| compound | case | theory | remark | result |
|---|---|---|---|---|
| amorphous Zr₂Al₂O₇ network | one triplet O2 molecule, at one cell's bottleneck, in a ring of 4 Al, 3 Zr and 7 O atoms, centred 1.49 Å from the nearest atom of the undisturbed glass, closest contact O to Al 2.04 Å | r2SCAN+rVV10 | not checked against measurements; a learned potential made the glass; bonds of the glass change; the search can miss sites where the gas takes an electron or reacts; for the intact gas, which may also react with the glass; the gas is partly an ion, which semilocal DFT favours; a lower path may be missing | barrier to permeation (highest point of the easiest path through the glass, relative to the free gas) 4.35 eV; barrier to diffusion (highest point of the easiest path through the glass, relative to the lowest site) 3.77 eV; zero-point correction to the barrier to permeation 0.05 eV |
| amorphous TiSi₂O₆ network | one Cl2 molecule, at one cell's bottleneck, in a ring of 4 Ti, 5 Si and 9 O atoms, centred 2.2 Å from the nearest atom of the undisturbed glass, closest contact Cl to O 2.61 Å | r2SCAN on r2SCAN+rVV10 geometries | not checked against measurements; a learned potential made the glass; bonds of the glass change; for the intact gas, which may also react with the glass; counted from a lower form of the glass; a lower path may be missing | barrier to permeation (highest point of the easiest path through the glass, relative to the free gas) 2.66 eV; barrier to diffusion (highest point of the easiest path through the glass, relative to the lowest site) 2.17 eV |
| amorphous Ga2O3 | one N2 molecule | r2SCAN+rVV10 | not checked against measurements; a learned potential made the glass; for the intact gas, which may also react with the glass; in some cells one of the path's saddles is unconfirmed, so the barrier may be too low, or a lower path may be missing, or the barrier is only a lower bound for its path | barrier to permeation (highest point of the easiest path through the glass, relative to the free gas, median over 5 cells) 4.03 eV; barrier to permeation with zero-point energy (highest point of the easiest path through the glass, relative to the free gas, median over 5 cells) 4.09 eV; barrier to diffusion (highest point of the easiest path through the glass, relative to the lowest site, median over 5 cells) 3.54 eV; barrier to diffusion with zero-point energy (highest point of the easiest path through the glass, relative to the lowest site, median over 5 cells) 3.55 eV |
| amorphous GeO2 | one triplet O2 molecule, at one cell's bottleneck, in a ring of 11 Ge and 11 O atoms, centred 1.84 Å from the nearest atom of the undisturbed glass, closest contact O to O 2.43 Å | r2SCAN on r2SCAN+rVV10 geometries | not checked against measurements; a learned potential made the glass; the search can miss sites where the gas takes an electron or reacts; the barrier is only a lower bound for its path | barrier to permeation (highest point of the easiest path through the glass, relative to the free gas) 1.28 eV; barrier to diffusion (highest point of the easiest path through the glass, relative to the lowest site) 1.33 eV |
| borosilicate glass (BSG) with 4 B atoms per 15 Si atoms (Si₃₀B₈O₇₂ cell) | one H2O molecule, at one cell's bottleneck, centred 2.09 Å from the nearest atom of the undisturbed glass, closest contact H to O 1.78 Å | PBE0-D3(BJ) on r2SCAN+rVV10 geometries | not checked against measurements; the glass is a bond-switching model; what the saddle joins is unconfirmed; the barrier is only a lower bound for its path; a lower path may be missing | barrier to permeation (highest point of the easiest path through the glass, relative to the free gas) 0.19 eV; barrier to diffusion (highest point of the easiest path through the glass, relative to the lowest site) 0.65 eV |
| amorphous GeS₂ network | one Xe atom, at one cell's bottleneck, centred 1.48 Å from the nearest atom of the undisturbed glass, closest contact Xe to S 3.29 Å | r2SCAN on r2SCAN+rVV10 geometries | not checked against measurements; a learned potential made the glass; the barrier is only a lower bound for its path; the top is approximate, as no saddle converged | barrier to permeation (highest point of the easiest path through the glass, relative to the free gas) 1.54 eV; barrier to diffusion (highest point of the easiest path through the glass, relative to the lowest site) 1.31 eV |
| amorphous HfAl₂O₅ network | one triplet O2 molecule, at one cell's bottleneck, in a ring of 3 Al, 2 Hf and 5 O atoms, centred 1.55 Å from the nearest atom of the undisturbed glass, closest contact O to Al 2.09 Å | PBE0-D3(BJ) on r2SCAN+rVV10 geometries | not checked against measurements; a learned potential made the glass; bonds of the glass change; the search can miss sites where the gas takes an electron or reacts; for the intact gas, which may also react with the glass; the gas is partly an ion, which semilocal DFT favours; the barrier is only a lower bound for its path; a lower path may be missing | barrier to permeation (highest point of the easiest path through the glass, relative to the free gas) 3.97 eV; barrier to diffusion (highest point of the easiest path through the glass, relative to the lowest site) 2.93 eV |
| amorphous SiO_x network with stoichiometry x = 1.5 (represented by Si₄₄O₆₆) | one NH3 molecule, at one cell's bottleneck, in a ring of 9 Si and 6 O atoms, centred 1.85 Å from the nearest atom of the undisturbed glass, closest contact H to O 1.90 Å | r2SCAN+rVV10 | not checked against measurements; the glass is a bond-switching model; for the intact gas, which may also react with the glass | barrier to permeation (highest point of the easiest path through the glass, relative to the free gas) 0.80 eV; barrier to diffusion (highest point of the easiest path through the glass, relative to the lowest site) 1.46 eV; zero-point correction to the barrier to permeation 0.11 eV |
| amorphous SiO₂ (low density) | one NO molecule, at one cell's bottleneck, centred 2.93 Å from the nearest atom of the undisturbed glass, closest contact N to O 2.95 Å | r2SCAN+rVV10 | not checked against measurements; the glass is a bond-switching model; the search can miss sites where the gas takes an electron or reacts; what the saddle joins is unconfirmed; the top is approximate, as no saddle converged | barrier to permeation (highest point of the easiest path through the glass, relative to the free gas) -0.20 eV; barrier to diffusion (highest point of the easiest path through the glass, relative to the lowest site) 0.11 eV; zero-point correction to the barrier to permeation 0.02 eV |
| amorphous SiO2 with one OH group to six Si (modelled as Si36O75H6) | one Cl2 molecule, at one cell's bottleneck, centred 2.2 Å from the nearest atom of the undisturbed glass, closest contact Cl to H 2.75 Å | PBE0-D3(BJ) on r2SCAN+rVV10 geometries | not checked against measurements; the glass is a bond-switching model | barrier to permeation (highest point of the easiest path through the glass, relative to the free gas) 0.69 eV; barrier to diffusion (highest point of the easiest path through the glass, relative to the lowest site) 1.23 eV |
| amorphous Na₂Si₂O₅ network | one N2 molecule, at one cell's bottleneck, in a ring of 2 Na, 4 Si and 6 O atoms, centred 2.23 Å from the nearest atom of the undisturbed glass, closest contact N to Na 2.44 Å | rev-vdW-DF2 on r2SCAN+rVV10 geometries | not checked against measurements; a learned potential made the glass | barrier to permeation (highest point of the easiest path through the glass, relative to the free gas) 1.46 eV; barrier to diffusion (highest point of the easiest path through the glass, relative to the lowest site) 1.71 eV |
| amorphous Y₂Si₂O₇ network | one triplet O2 molecule, at one cell's bottleneck, in a ring of 2 Y, 3 Si and 5 O atoms, centred 1.28 Å from the nearest atom of the undisturbed glass, closest contact O to O 2.30 Å | r2SCAN+rVV10 | not checked against measurements; a learned potential made the glass; bonds of the glass change; the search can miss sites where the gas takes an electron or reacts; the gas is partly an ion, which semilocal DFT favours; a lower path may be missing | barrier to permeation (highest point of the easiest path through the glass, relative to the free gas) 2.86 eV; barrier to diffusion (highest point of the easiest path through the glass, relative to the lowest site) 2.68 eV; zero-point correction to the barrier to permeation 0.05 eV |
| amorphous phosphosilicate with a 1:8 phosphorus-to-silicon atom ratio (represented by Si₃₂P₄O₇₄) | one Cl2 molecule, at one cell's bottleneck, in a ring of 9 Si, 1 P and 10 O atoms, centred 2.17 Å from the nearest atom of the undisturbed glass, closest contact Cl to O 2.72 Å | PBE0-D3(BJ) on r2SCAN+rVV10 geometries | not checked against measurements; the glass is a bond-switching model | barrier to permeation (highest point of the easiest path through the glass, relative to the free gas) 1.21 eV; barrier to diffusion (highest point of the easiest path through the glass, relative to the lowest site) 1.59 eV |
| silicon-rich hydrogenated amorphous silicon nitride (SiN:H) with 13% H (modelled as Si52N56H16) | one He atom, at one cell's bottleneck, in a ring of 6 Si and 4 N atoms, centred 1.85 Å from the nearest atom of the undisturbed glass, closest contact He to N 2.12 Å | rev-vdW-DF2 on r2SCAN+rVV10 geometries | not checked against measurements; the glass is a bond-switching model | barrier to permeation (highest point of the easiest path through the glass, relative to the free gas) 1.21 eV; barrier to diffusion (highest point of the easiest path through the glass, relative to the lowest site) 1.23 eV |
| amorphous GeSe2 | one triplet O2 molecule | rev-vdW-DF2 on r2SCAN+rVV10 geometries | not checked against measurements; a learned potential made the glass; the search can miss sites where the gas takes an electron or reacts; in some cells the top is approximate, as no saddle converged | barrier to permeation (highest point of the easiest path through the glass, relative to the free gas, median over 5 cells) 0.43 eV; barrier to diffusion (highest point of the easiest path through the glass, relative to the lowest site, median over 5 cells) 0.69 eV |
| amorphous As₂Se₃ network | one H2 molecule, at one cell's bottleneck, centred 1.98 Å from the nearest atom of the undisturbed glass, closest contact H to Se 2.56 Å | PBE0-D3(BJ) on r2SCAN+rVV10 geometries | not checked against measurements; a learned potential made the glass | barrier to permeation (highest point of the easiest path through the glass, relative to the free gas) 0.39 eV; barrier to diffusion (highest point of the easiest path through the glass, relative to the lowest site) 0.53 eV |
| amorphous ZrSiO₄ network | one H2O molecule, at one cell's bottleneck, in a ring of 4 Zr, 3 Si and 7 O atoms, centred 2.29 Å from the nearest atom of the undisturbed glass, closest contact H to O 1.90 Å | r2SCAN on r2SCAN+rVV10 geometries | not checked against measurements; a learned potential made the glass; for the intact gas, which may also react with the glass | barrier to permeation (highest point of the easiest path through the glass, relative to the free gas) 0.00 eV; barrier to diffusion (highest point of the easiest path through the glass, relative to the lowest site) 1.07 eV |
| amorphous MgSiO₃ network | one Ar atom, at one cell's bottleneck, in a ring of 3 Mg, 3 Si and 6 O atoms, centred 2.03 Å from the nearest atom of the undisturbed glass, closest contact Ar to O 2.45 Å | r2SCAN on r2SCAN+rVV10 geometries | not checked against measurements; a learned potential made the glass; bonds of the glass change; one of the path's saddles is unconfirmed, so the barrier may be too low; a lower path may be missing | barrier to permeation (highest point of the easiest path through the glass, relative to the free gas) 3.40 eV; barrier to diffusion (highest point of the easiest path through the glass, relative to the lowest site) 2.73 eV |
| amorphous Al₃O₃N network | one Ne atom, at one cell's bottleneck, in a ring of 5 Al, 1 N and 4 O atoms, centred 1.8 Å from the nearest atom of the undisturbed glass, closest contact Ne to O 2.22 Å | PBE0-D3(BJ) on r2SCAN+rVV10 geometries | not checked against measurements; a learned potential made the glass; bonds of the glass change | barrier to permeation (highest point of the easiest path through the glass, relative to the free gas) 2.29 eV; barrier to diffusion (highest point of the easiest path through the glass, relative to the lowest site) 1.32 eV |
| amorphous Y₂O₃ network | one N2 molecule, at one cell's bottleneck, in a ring of 4 Y and 4 O atoms, centred 1.91 Å from the nearest atom of the undisturbed glass, closest contact N to O 2.32 Å | rev-vdW-DF2 on r2SCAN+rVV10 geometries | not checked against measurements; a learned potential made the glass | barrier to permeation (highest point of the easiest path through the glass, relative to the free gas) 2.51 eV; barrier to diffusion (highest point of the easiest path through the glass, relative to the lowest site) 2.33 eV |
| amorphous Sc2O3 | one H2 molecule, at one cell's bottleneck, in a ring of 4 Sc and 4 O atoms, centred 1.6 Å from the nearest atom of the undisturbed glass, closest contact H to O 1.69 Å | PBE0-D3(BJ) on r2SCAN+rVV10 geometries | not checked against measurements; a learned potential made the glass; for the intact gas, which may also react with the glass; the top is approximate, as no saddle converged | barrier to permeation (highest point of the easiest path through the glass, relative to the free gas) 1.37 eV; barrier to diffusion (highest point of the easiest path through the glass, relative to the lowest site) 1.05 eV |
| amorphous ZrO2 | one triplet O2 molecule, at one cell's bottleneck, in a ring of 4 Zr and 4 O atoms, centred 1.43 Å from the nearest atom of the undisturbed glass, closest contact O to O 2.07 Å | r2SCAN+rVV10 | not checked against measurements; a learned potential made the glass; the search can miss sites where the gas takes an electron or reacts; for the intact gas, which may also react with the glass; the gas is partly an ion, which semilocal DFT favours; some of the gas's spin passes to the glass; a lower path may be missing | barrier to permeation (highest point of the easiest path through the glass, relative to the free gas) 3.66 eV; barrier to diffusion (highest point of the easiest path through the glass, relative to the lowest site) 3.00 eV; zero-point correction to the barrier to permeation 0.06 eV |
| amorphous WO₃ network | one Ar atom, at one cell's bottleneck, centred 3.4 Å from the nearest atom of the undisturbed glass, closest contact Ar to O 3.40 Å | r2SCAN+rVV10 | not checked against measurements; a learned potential made the glass; its cells are open ones, with large voids; one of the path's saddles is unconfirmed, so the barrier may be too low | barrier to permeation (highest point of the easiest path through the glass, relative to the free gas) -0.11 eV; zero-point correction to the barrier to permeation 0.00 eV |
| hydrogenated amorphous silicon carbonitride (SiCN:H) with 21% H (modelled as Si46N32C26H28) | one Xe atom, at one cell's bottleneck, in a ring of 11 Si, 4 C and 7 N atoms, centred 1.66 Å from the nearest atom of the undisturbed glass, closest contact Xe to H 2.37 Å | PBE0-D3(BJ) on r2SCAN+rVV10 geometries | not checked against measurements; the glass is a bond-switching model; counted from a lower form of the glass | barrier to permeation (highest point of the easiest path through the glass, relative to the free gas) 3.32 eV; barrier to diffusion (highest point of the easiest path through the glass, relative to the lowest site) 3.79 eV |